First-principles data

compound & case & method & remark & result \\
\hline
amorphous InGaZnO$_{4}$ quenched at 270 K/ps & In atom (bonded to 5 O; to 6 O without the defect; 2.55 Å from the defect) at an O vacancy (charge 0; the missing O was bonded to 2 In and 1 Ga; nearest metals Ga at 1.6 Å, In at 1.7 Å, In at 2.5 Å, In at 3.5 Å and In at 3.5 Å) & LAK on r²SCAN geometries & such values missed their lab check, which had only other elements; a learned potential made the glass & nuclear quadrupole interaction constant C_Q(¹¹⁵In) 272 MHz \\
gas-phase dissociative electron attachment e⁻ + OsMe3 → OsMe2⁻ + CH3 & - & PBE0-D3(BJ)//ωB97X-D3(BJ) & not checked against measurements & minimum energy thermochemically required for the reaction at 0 K 1.73 eV \\
(0001) surface of wurtzite CoO bearing 5.7 bridging OH groups per square nanometre, representing cobalt native oxide & bis(cyclopentadienyl)ruthenium adsorbed, 1.40 nm² surface unit cell & optB88-vdW//r²SCAN+rVV10 & not checked against measurements; this method nearly closes the oxide's gap & energy of molecular adsorption, with negative values meaning bound -0.77 eV \\
4H-SiC & complex formed by the H interstitial and vanadium substituting for Si, 4H polytype, charge +1, C1 but nearly Cs symmetry, local vibrational mode: the highest of 2, mainly a stretch of C-H & r2SCAN & rough, as the stretch pulls hard on its neighbours & harm. freq. 3067 cm^-1; ω$_{harm}$ (defect H → D) 2236 cm^-1; harmonic frequency with ¹³C replacing one ¹²C atom 1.09 Å from the defect's H 3060 cm^-1 \\
a Si dangling bond (backed by two O and one Si) near the interface of SiO2 on Si(001) (model 2) & 0.9 Å into the amorphous SiO2 from interface 1, total charge 0, reaction: Si• + HF → Si-F + H & HISS & one path at one site in one model; a route with other bond changes is lower; the released atom ends up bonded, not free; an end point may not be fully relaxed; more than one step, with one saddle converged; not checked against measurements & E$_{TS}$ relative to neutral DB + HF(g) 0.93 eV \\
c-Si & V$_{\mathrm{Si}}$-Te$_{\mathrm{Si}}$ pair, net spin moment: 2 μB for charge 0, 1 μB for charge -1 & r2SCAN & the spin is unsure; such barriers missed their lab check, and real ones can be far lower & classical activation energy for electron capture at charge 0, from the CC diagram 0.01 eV; Marcus-theory energy barrier to electron capture, initial charge 0 0.01 eV; hole capture barrier from Marcus theory (initial charge state -1) 0.51 eV \\
amorphous HfO$_{2}$ with 6.7 OH/nm² & reaction SiMe(NMe2)3 → SiMe(NMe2)2* + NMe2* (SiMe(NMe2)3 = tris(dimethylamino)(methyl)silane), 1.19 nm² surface unit cell & optB88-vdW//r²SCAN+rVV10 & r2SCAN+rVV10 missed its lab check on barriers; one patch of a glass that a learned potential made & energy barrier with respect to the adsorbed state 1.56 eV; E$_{TS}$ relative to the separated reactants 0.21 eV \\
amorphous SiO$_{2}$ with 4.1 OH groups/nm² & C atom (in C4H11O3Si; bonded to 2 H, O and C; one of 2 alike) of the adsorbed product of the step O-Si(OEt)3* + H2O → O-Si(OH)(OEt)2* + EtOH (earlier: Si(OEt)4 binds at O-H and loses OEt as EtOH), at a coverage of 0.69/nm² & r²SCAN on r²SCAN+rVV10 geometries & one small patch, and a learned potential made the glass; the surface is metastable, as it has a lower form; the product may have lower forms & net Bader charge of the carbon atom in the ground state 0.57 e; net Bader charge of the core-ionized carbon atom, core-hole charge included -0.52 e; core-hole-induced increase in the adsorbate's Bader electron count (overestimates CT) 0.05; range (max − min) of C 1s shifts over like atoms in the initial-state approximation 0.14 eV \\
wurtzite-structure ZnO with 4.17% cation-site occupancy by titanium and 4.17% charge-compensating metal-site vacancies & zero stress, one Zn$_{44}$Ti$_{2}$O$_{48}$ special quasirandom structure (SQS) & LDA & not checked against measurements & longitudinal acoustic velocity along c (open circuit) 6.14 km s⁻¹ \\
amorphous Al$_{2}$O$_{3}$ with 7.2 OH groups/nm² & Cl atom (in HCl, which has no bond to the surface; bonded to H) of reacted PCl3 (split into Cl2P (on O) and HCl (with H from the slab, with no bond to the surface)), at a coverage of 0.90/nm² & r²SCAN ΔSCF on r²SCAN+rVV10 geometries & its lab check passed, but had no case like this; one small patch, and a learned potential made the glass; the surface is metastable, as it has a lower form; other products may be lower & E$_{B}$(Cl 2p3/2) (adsorbate-free surface E$_{vac}$ = 0, calibrated to one experimental line) 206.05 eV \\
proton bound to O at the 180° domain wall on (11-20) in R3c LiNbO3 & Y wall, defect charged +1, at (0.25, 0.625, 0.875) of the rhombohedral cell of the unpolarized parent, 82 Å² of wall for each defect & LDA on r²SCAN+rVV10 geometries & not checked against measurements & pristine-wall migration barrier for the same area of wall 0.141 eV \\
beta-Si$_{3}$N$_{4}$ & N$_{\mathrm{Si}}$, net spin moment: 1 μB for charge +2, 0 μB for charge +1 & DD-r²SCAN + one-dimensional multiphonon theory with HSE06 coupling & a lower electronic state was found; one vibration describes it poorly; such values missed their lab check badly, and real capture can be far faster & σ$_{p}$(T = 300 K) for direct multiphonon capture of a hole at a defect of charge +1 1.2e-24 cm² \\